Relaxed structures from a DFT study of interstitial Zn at the Sb core of the 90° Shockley partial in GaSb (F-43m)

They can include metastable forms and reference structures, such as a clean host or a free molecule. Learned potentials proposed many of the starting structures, and made any amorphous part.

The defect in the dipole's cell (Ga288Sb288Zn, charge +1), relaxed in r2SCAN:
577
Lattice="21.2393 -21.3152 0.0118 23.7565 21.3152 -0.032 0 0 17.3492" pbc="T T T"
Sb 22.125 -18.208 0.025
Ga 24.601 -17.308 0.02
Sb 24.487 -14.651 0.014
Sb 16.971 -14.637 0.017
Ga 19.48 -13.75 0.02
Ga 26.954 -13.718 0.007
Sb 11.877 -11.092 0.026
Sb 19.44 -11.087 0.014
Sb 26.918 -11.077 0.004
Ga 21.949 -10.207 0.011
Sb 29.428 -7.564 -0.002
Sb 21.979 -7.547 0.011
Ga 24.486 -6.658 0.006
Ga 31.92 -6.698 0.018
Ga 9.304 -6.62 0.022
Ga 16.98 -6.647 0.004
Sb 9.214 -3.955 0.024
Sb 17.101 -3.985 -0.002
Sb 24.604 -3.997 0.005
Sb 31.977 -4.047 0.017
Ga 4.154 -3.106 0.027
Ga 19.65 -3.109 0.004
Ga 27.113 -3.1 -0.003
Sb 20.004 -0.461 0.004
Sb 22.852 3.104 -0.001
Sb 38.337 3.068 0.008
Sb 15.518 3.231 0.003
Ga 33.074 3.906 0.049
Ga 25.377 4.009 -0.004
Ga 40.834 4.019 0.002
Ga 17.995 4.055 0.002
Sb 33.095 6.602 0.021
Sb 18.067 6.688 0.008
Sb 25.499 6.667 0
Ga 28.022 7.545 0.002
Ga 35.621 7.529 0.001
Ga 20.55 7.566 0
Sb 13.123 10.18 -0.014
Sb 20.573 10.213 0.006
Sb 28.063 10.21 0.002
Ga 15.607 11.048 0.026
Ga 23.063 11.103 -0.001
Ga 30.579 11.097 0.014
Sb 23.027 13.758 0.002
Sb 30.555 13.768 0
Ga 18.051 14.575 -0.01
Ga 25.519 14.652 -0.004
Sb 25.415 17.31 -0.006
Ga 20.398 18.178 -0.006
Sb 3.786 -0.449 0.11
Ga 8.598 0.431 0.085
Ga 1.251 0.452 0.058
Sb 15.578 13.685 0.066
Ga 34.474 -3.227 0.203
Ga 14.947 0.671 0.339
Sb 35.006 -0.657 0.697
Ga 12.659 0.66 1.342
Sb 37.623 -0.662 1.935
Sb 13.227 -3.861 2.008
Sb 11.877 3.15 2.029
Sb 30.625 -11.102 2.148
Ga 13.172 -6.551 2.099
Ga 15.854 -3.047 2.146
Sb 31.105 -0.501 2.118
Ga 26.269 0.458 2.093
Ga 7.035 4.054 2.126
Ga 14.29 4.143 2.136
Ga 9.417 7.586 2.103
Sb 18.384 -18.194 2.186
Ga 20.875 -17.294 2.19
Sb 20.749 -14.641 2.183
Sb 28.187 -14.623 2.157
Ga 15.65 -13.796 2.185
Ga 23.242 -13.756 2.178
Sb 15.647 -11.107 2.176
Sb 23.197 -11.101 2.175
Ga 33.125 -10.289 2.163
Ga 10.619 -10.16 2.197
Ga 18.171 -10.209 2.185
Ga 25.687 -10.205 2.175
Sb 33.113 -7.664 2.166
Sb 25.711 -7.553 2.172
Sb 10.633 -7.464 2.185
Sb 18.208 -7.536 2.19
Ga 20.735 -6.66 2.181
Ga 28.206 -6.676 2.163
Sb 5.458 -3.97 2.204
Sb 20.86 -3.996 2.187
Sb 28.3 -4.02 2.163
Ga 38 -3.276 2.178
Ga 30.794 -3.158 2.183
Ga 23.385 -3.096 2.17
Ga 7.966 -3.024 2.236
Sb 16.407 -0.431 2.245
Sb 23.719 -0.445 2.152
Ga 18.897 0.447 2.203
Ga 42.51 0.469 2.154
Sb 4.598 3.1 2.178
Sb 19.148 3.103 2.174
Sb 26.634 3.104 2.151
Ga 36.917 3.855 2.171
Ga 21.643 4.002 2.17
Ga 29.206 3.965 2.157
Sb 29.294 6.64 2.162
Sb 36.879 6.567 2.159
Sb 21.762 6.659 2.17
Sb 14.351 6.753 2.173
Ga 31.838 7.504 2.202
Ga 16.846 7.559 2.177
Ga 24.261 7.559 2.169
Sb 16.852 10.193 2.19
Sb 24.304 10.219 2.172
Sb 31.867 10.2 2.18
Ga 19.329 11.087 2.175
Ga 26.809 11.112 2.169
Sb 19.287 13.734 2.175
Sb 26.788 13.776 2.168
Ga 21.762 14.633 2.168
Ga 29.297 14.679 2.173
Sb 21.65 17.288 2.16
Ga 24.121 18.192 2.156
Sb 23.775 20.851 2.168
Ga 35.589 -6.82 2.281
Ga 5.088 0.457 2.262
Sb 34.276 2.998 2.28
Sb 35.558 -4.194 2.377
Sb 7.676 -0.361 2.421
Ga 33.562 0.417 2.611
Sb 12.669 -0.381 3.874
Ga 12.076 -2.977 4.23
Ga 29.867 0.441 4.234
Ga 38.647 0.446 4.217
Ga 10.676 4.102 4.228
Sb 16.966 -14.652 4.347
Sb 24.478 -14.656 4.348
Ga 19.477 -13.761 4.348
Ga 26.957 -13.769 4.341
Sb 19.443 -11.1 4.346
Sb 26.903 -11.123 4.339
Ga 29.386 -10.256 4.323
Ga 14.39 -10.16 4.333
Ga 21.951 -10.217 4.343
Sb 21.985 -7.557 4.342
Sb 29.378 -7.624 4.331
Sb 14.408 -7.466 4.307
Ga 31.878 -6.853 4.334
Ga 24.487 -6.659 4.338
Sb 31.875 -4.237 4.329
Sb 24.604 -4.003 4.333
Ga 27.108 -3.11 4.327
Sb 27.377 -0.456 4.301
Sb 41.224 -0.466 4.262
Ga 1.243 0.457 4.341
Sb 15.438 3.1 4.281
Sb 22.865 3.104 4.334
Sb 38.314 3.092 4.32
Sb 8.206 3.224 4.328
Ga 17.924 3.984 4.336
Ga 25.392 4.004 4.322
Ga 40.836 4.004 4.313
Sb 18.035 6.639 4.344
Sb 10.654 6.732 4.257
Sb 25.515 6.668 4.329
Ga 20.523 7.534 4.338
Ga 35.623 7.509 4.335
Ga 13.129 7.596 4.34
Ga 28.038 7.559 4.326
Sb 13.117 10.218 4.343
Sb 20.557 10.189 4.34
Sb 28.088 10.233 4.33
Ga 23.045 11.091 4.339
Ga 30.611 11.141 4.339
Sb 23.009 13.749 4.337
Sb 30.622 13.83 4.333
Ga 25.501 14.64 4.332
Sb 25.384 17.297 4.327
Ga 20.406 18.198 4.325
Sb 22.126 -18.205 4.356
Ga 24.604 -17.305 4.356
Sb 11.878 -11.106 4.357
Ga 16.954 -6.609 4.356
Ga 9.388 -6.501 4.362
Sb 39.213 -4.073 4.372
Sb 17.042 -3.936 4.366
Sb 9.414 -3.791 4.364
Ga 4.116 -3.118 4.358
Ga 19.614 -3.086 4.35
Sb 3.754 -0.458 4.36
Sb 19.98 -0.439 4.423
Ga 15.153 0.428 4.395
Ga 22.527 0.454 4.357
Sb 30.431 3.058 4.354
Sb 33.088 6.594 4.403
Ga 15.619 11.026 4.371
Sb 15.602 13.652 4.412
Ga 18.052 14.595 4.356
Ga 34.286 -3.295 4.539
Ga 33.05 3.898 4.45
Ga 8.793 0.658 4.689
Sb 33.787 -0.703 5.068
Ga 11.074 0.647 5.697
Sb 31.135 -0.679 6.259
Ga 42.48 0.452 6.438
Sb 11.824 3.136 6.377
Ga 9.427 7.571 6.445
Sb 18.36 -18.206 6.517
Ga 20.858 -17.308 6.522
Sb 20.736 -14.652 6.521
Sb 28.186 -14.614 6.525
Ga 23.233 -13.769 6.519
Ga 15.7 -13.742 6.513
Sb 15.671 -11.072 6.498
Sb 23.185 -11.113 6.516
Sb 30.628 -11.107 6.49
Ga 33.116 -10.257 6.524
Ga 10.62 -10.168 6.525
Ga 18.192 -10.198 6.512
Ga 25.675 -10.223 6.505
Sb 25.691 -7.574 6.508
Sb 33.105 -7.631 6.531
Sb 10.633 -7.472 6.527
Sb 18.226 -7.535 6.506
Ga 20.749 -6.659 6.508
Ga 28.185 -6.716 6.502
Ga 13.167 -6.556 6.497
Sb 28.244 -4.073 6.504
Sb 5.432 -4.003 6.513
Sb 20.872 -4.001 6.503
Sb 13.216 -3.863 6.485
Ga 30.734 -3.28 6.479
Ga 37.954 -3.166 6.518
Ga 7.929 -3.051 6.511
Ga 23.397 -3.103 6.502
Sb 23.737 -0.454 6.512
Sb 37.655 -0.5 6.46
Ga 26.241 0.476 6.485
Sb 4.596 3.114 6.513
Sb 19.124 3.091 6.509
Sb 26.612 3.118 6.502
Ga 14.308 4.003 6.467
Ga 21.634 3.986 6.499
Ga 29.163 4.003 6.49
Ga 37.033 3.993 6.518
Ga 7.046 4.066 6.524
Sb 21.756 6.648 6.504
Sb 14.33 6.652 6.488
Sb 29.278 6.667 6.505
Sb 36.946 6.66 6.503
Ga 16.817 7.522 6.515
Ga 24.26 7.543 6.498
Ga 31.815 7.541 6.54
Sb 16.842 10.164 6.538
Sb 24.301 10.204 6.501
Sb 31.858 10.223 6.518
Ga 19.323 11.064 6.511
Ga 26.807 11.093 6.499
Sb 19.292 13.713 6.515
Sb 26.778 13.757 6.496
Ga 21.76 14.641 6.504
Ga 29.283 14.652 6.494
Sb 21.652 17.301 6.499
Ga 24.126 18.204 6.497
Sb 23.794 20.867 6.478
Ga 35.593 -6.808 6.583
Sb 35.56 -4.178 6.648
Ga 15.808 -3.009 6.558
Sb 7.342 -0.435 6.615
Ga 4.864 0.454 6.558
Ga 18.67 0.45 6.584
Sb 34.516 3.06 6.621
Sb 16.069 -0.349 6.741
Ga 35.218 0.486 6.941
Sb 11.069 -0.413 8.208
Ga 30.1 0.447 8.523
Sb 14.442 -7.517 8.644
Ga 11.716 -3.007 8.557
Sb 27.521 -0.459 8.588
Sb 41.364 -0.469 8.646
Ga 38.875 0.447 8.592
Sb 30.46 3.086 8.633
Ga 10.69 4.084 8.562
Sb 10.646 6.711 8.613
Sb 22.125 -18.208 8.689
Ga 24.601 -17.308 8.691
Sb 24.486 -14.653 8.687
Sb 16.973 -14.634 8.688
Ga 19.483 -13.748 8.691
Ga 26.953 -13.72 8.681
Sb 11.877 -11.094 8.699
Sb 19.441 -11.086 8.688
Sb 26.916 -11.079 8.678
Ga 14.402 -10.195 8.672
Ga 21.95 -10.207 8.684
Ga 29.409 -10.215 8.658
Sb 29.42 -7.57 8.672
Sb 21.978 -7.547 8.684
Ga 24.485 -6.659 8.679
Ga 31.913 -6.713 8.693
Ga 9.304 -6.62 8.695
Ga 16.98 -6.648 8.679
Sb 31.954 -4.063 8.691
Sb 39.188 -4.076 8.678
Sb 9.215 -3.955 8.697
Sb 17.101 -3.986 8.673
Sb 24.6 -3.998 8.677
Ga 4.155 -3.105 8.696
Ga 19.65 -3.11 8.678
Ga 27.108 -3.103 8.667
Sb 20.003 -0.461 8.677
Ga 1.25 0.451 8.704
Ga 22.514 0.456 8.658
Sb 8.268 3.108 8.663
Sb 22.852 3.103 8.673
Sb 38.352 3.076 8.672
Sb 15.519 3.231 8.678
Ga 33.063 3.903 8.723
Ga 25.376 4.009 8.67
Ga 40.851 4.024 8.664
Ga 17.996 4.054 8.678
Sb 33.094 6.601 8.7
Sb 18.067 6.687 8.684
Sb 25.498 6.666 8.674
Ga 28.02 7.546 8.677
Ga 35.621 7.526 8.667
Ga 13.132 7.552 8.653
Ga 20.551 7.563 8.674
Sb 13.123 10.18 8.662
Sb 20.575 10.21 8.68
Sb 28.062 10.211 8.675
Ga 15.608 11.044 8.704
Ga 23.063 11.103 8.67
Ga 30.578 11.1 8.687
Sb 15.579 13.681 8.746
Sb 23.027 13.759 8.667
Sb 30.555 13.77 8.673
Ga 18.045 14.591 8.675
Ga 25.519 14.652 8.667
Sb 25.415 17.311 8.659
Ga 20.394 18.18 8.669
Sb 3.786 -0.448 8.774
Ga 8.6 0.431 8.757
Ga 34.455 -3.274 8.86
Ga 14.948 0.671 9.015
Sb 34.93 -0.687 9.352
Ga 12.659 0.66 10.018
Sb 13.227 -3.861 10.683
Sb 37.572 -0.591 10.665
Sb 11.877 3.15 10.704
Sb 18.399 -18.198 10.847
Sb 28.188 -14.623 10.832
Sb 23.196 -11.103 10.849
Sb 30.625 -11.102 10.823
Ga 33.126 -10.289 10.838
Ga 25.685 -10.209 10.85
Sb 33.11 -7.662 10.845
Sb 25.704 -7.558 10.847
Ga 28.198 -6.685 10.839
Ga 13.172 -6.55 10.774
Sb 28.28 -4.031 10.837
Ga 23.385 -3.097 10.845
Ga 15.855 -3.047 10.82
Sb 31.024 -0.526 10.776
Sb 23.715 -0.446 10.826
Ga 26.263 0.459 10.766
Ga 42.557 0.474 10.794
Sb 4.596 3.1 10.85
Sb 19.148 3.102 10.85
Sb 26.632 3.104 10.826
Ga 36.935 3.884 10.82
Ga 21.644 4 10.845
Ga 29.203 3.965 10.836
Ga 7.034 4.054 10.8
Ga 14.289 4.143 10.811
Sb 29.292 6.641 10.836
Sb 36.882 6.588 10.836
Sb 21.763 6.656 10.844
Sb 14.351 6.754 10.848
Ga 9.418 7.586 10.777
Ga 24.261 7.559 10.843
Sb 24.305 10.219 10.844
Ga 19.33 11.085 10.848
Ga 26.81 11.113 10.842
Sb 19.291 13.732 10.846
Sb 26.789 13.777 10.84
Ga 21.77 14.624 10.837
Ga 29.297 14.68 10.846
Sb 21.664 17.277 10.821
Ga 24.132 18.187 10.825
Sb 23.807 20.849 10.828
Ga 20.889 -17.292 10.861
Sb 20.75 -14.641 10.856
Ga 15.658 -13.792 10.857
Ga 23.244 -13.757 10.853
Sb 15.649 -11.105 10.852
Ga 10.619 -10.16 10.871
Ga 18.173 -10.208 10.859
Sb 10.633 -7.463 10.859
Sb 18.208 -7.535 10.865
Ga 20.735 -6.66 10.855
Sb 5.458 -3.969 10.875
Sb 20.859 -3.996 10.861
Ga 30.773 -3.184 10.862
Ga 37.982 -3.226 10.869
Ga 7.966 -3.024 10.909
Sb 16.408 -0.431 10.921
Ga 18.899 0.446 10.879
Ga 5.088 0.457 10.928
Ga 31.834 7.512 10.877
Ga 16.846 7.559 10.853
Sb 16.852 10.193 10.869
Sb 31.864 10.205 10.852
Ga 35.587 -6.815 10.954
Sb 34.271 2.985 10.966
Sb 35.552 -4.183 11.052
Sb 7.676 -0.36 11.093
Ga 33.453 0.392 11.27
Sb 12.668 -0.38 12.55
Ga 12.075 -2.977 12.905
Sb 41.387 -0.5 12.942
Ga 29.848 0.448 12.918
Ga 36.042 1.119 12.921
Ga 10.675 4.103 12.903
Sb 10.655 6.733 12.932
Sb 22.129 -18.206 13.032
Ga 24.606 -17.306 13.031
Sb 16.964 -14.656 13.025
Sb 24.479 -14.657 13.023
Ga 19.481 -13.767 13.024
Ga 26.958 -13.771 13.016
Sb 11.878 -11.101 13.032
Sb 19.442 -11.104 13.021
Sb 26.902 -11.126 13.014
Ga 29.384 -10.259 12.998
Ga 14.39 -10.157 13.009
Ga 21.951 -10.22 13.019
Sb 21.983 -7.559 13.017
Sb 29.372 -7.629 13.007
Sb 14.408 -7.464 12.982
Ga 31.871 -6.857 13.012
Ga 24.484 -6.661 13.014
Ga 16.954 -6.609 13.031
Ga 9.387 -6.501 13.037
Sb 31.865 -4.243 13.01
Sb 39.226 -4.067 13.034
Sb 24.601 -4.004 13.009
Sb 17.043 -3.936 13.041
Sb 9.412 -3.79 13.039
Ga 4.12 -3.119 13.032
Ga 19.616 -3.087 13.026
Ga 27.105 -3.111 13.006
Sb 3.766 -0.459 13.032
Sb 27.362 -0.455 12.977
Ga 38.888 0.428 12.97
Ga 1.259 0.458 13.01
Ga 22.532 0.453 13.035
Sb 15.438 3.1 12.956
Sb 22.866 3.104 13.009
Sb 30.435 3.062 13.028
Sb 38.317 3.103 13.01
Sb 8.205 3.225 13.003
Ga 17.924 3.983 13.011
Ga 25.392 4.004 12.999
Ga 40.891 3.999 12.991
Sb 18.036 6.637 13.02
Sb 25.515 6.669 13.004
Ga 20.524 7.532 13.011
Ga 35.62 7.517 13.017
Ga 13.129 7.598 13.015
Ga 28.038 7.559 13.002
Sb 13.118 10.221 13.019
Sb 20.56 10.185 13.012
Sb 28.087 10.233 13.005
Ga 15.619 11.037 13.046
Ga 23.048 11.088 13.013
Ga 30.609 11.143 13.014
Sb 23.014 13.745 13.01
Sb 30.62 13.832 13.007
Ga 18.057 14.599 13.021
Ga 25.505 14.638 13.006
Sb 25.39 17.295 13
Ga 20.44 18.153 13.001
Sb 19.983 -0.44 13.099
Ga 15.152 0.428 13.07
Ga 33.058 3.911 13.149
Sb 33.084 6.602 13.07
Sb 15.602 13.666 13.088
Ga 34.269 -3.286 13.204
Ga 8.789 0.658 13.364
Sb 33.771 -0.707 13.753
Ga 11.071 0.647 14.372
Sb 31.108 -0.679 14.94
Sb 37.666 -0.508 15.12
Ga 42.55 0.458 15.147
Sb 11.822 3.136 15.051
Ga 14.307 4.003 15.141
Ga 9.428 7.573 15.121
Sb 18.372 -18.211 15.212
Ga 20.869 -17.307 15.202
Sb 20.739 -14.652 15.199
Sb 28.186 -14.614 15.2
Ga 23.235 -13.769 15.194
Ga 15.701 -13.739 15.194
Sb 15.673 -11.069 15.173
Sb 23.185 -11.113 15.191
Sb 30.63 -11.105 15.165
Ga 33.118 -10.251 15.199
Ga 10.619 -10.167 15.202
Ga 18.193 -10.196 15.187
Ga 25.675 -10.224 15.181
Sb 25.69 -7.575 15.184
Sb 33.109 -7.625 15.206
Sb 10.632 -7.471 15.202
Sb 18.227 -7.534 15.181
Ga 20.75 -6.659 15.184
Ga 28.183 -6.718 15.179
Ga 13.167 -6.554 15.172
Sb 28.241 -4.076 15.181
Sb 5.431 -4.003 15.191
Sb 20.873 -4.001 15.179
Sb 13.215 -3.862 15.159
Ga 30.73 -3.281 15.162
Ga 37.971 -3.166 15.175
Ga 7.927 -3.051 15.187
Ga 23.399 -3.102 15.18
Ga 15.808 -3.008 15.233
Sb 23.742 -0.454 15.192
Ga 4.86 0.454 15.239
Ga 26.248 0.476 15.172
Sb 4.595 3.115 15.191
Sb 19.124 3.091 15.184
Sb 26.613 3.118 15.178
Ga 21.635 3.987 15.174
Ga 29.165 4 15.167
Ga 36.999 4.011 15.221
Ga 7.045 4.067 15.199
Sb 21.757 6.648 15.179
Sb 14.33 6.652 15.163
Sb 29.279 6.666 15.18
Sb 36.948 6.675 15.183
Ga 16.816 7.524 15.188
Ga 24.26 7.544 15.173
Ga 31.816 7.543 15.214
Sb 16.842 10.167 15.21
Sb 24.301 10.205 15.178
Sb 31.857 10.225 15.191
Ga 19.325 11.06 15.181
Ga 26.807 11.093 15.175
Sb 19.298 13.707 15.179
Sb 26.777 13.757 15.173
Ga 21.768 14.628 15.182
Ga 29.282 14.651 15.17
Sb 21.669 17.285 15.185
Ga 24.139 18.198 15.174
Sb 23.841 20.864 15.162
Ga 35.592 -6.78 15.257
Sb 35.56 -4.148 15.322
Sb 7.339 -0.434 15.293
Ga 18.671 0.45 15.259
Sb 34.504 3.029 15.282
Sb 16.07 -0.349 15.415
Zn 35.215 0.486 15.66
Sb 11.067 -0.413 16.884
Ga 11.716 -3.007 17.232
Ga 30.125 0.447 17.219
Ga 38.9 0.445 17.244
Ga 10.689 4.084 17.237
Ga 14.402 -10.194 17.347
Ga 29.411 -10.209 17.333
Sb 14.442 -7.516 17.318
Sb 39.2 -4.099 17.333
Sb 27.539 -0.459 17.273
Sb 41.384 -0.471 17.315
Ga 22.516 0.457 17.335
Sb 8.268 3.108 17.338
Sb 30.47 3.088 17.307
Sb 10.646 6.711 17.288
Ga 13.132 7.552 17.327
